First-principles data

GaAl5N6 [P3m1], Ge substituting for Ga, 1 in 4 by PBEsol => lattice constant a 3.129 Å, lattice constant c 15.13 Å, mean distance from the doped site to its 4 nearest neighbours 1.948 Å, change in volume per atom 0.726 %
ordered Sn0.5Ge0.5SSe, two-dimensional crystal by PBEsol => lattice constant a 3.604 Å, lattice constant b 6.252 Å, mean distance to the nearest neighbour 2.504 Å, height between the outermost atoms 3.011 Å, mean distance from Se to its 3 nearest neighbours 2.605 Å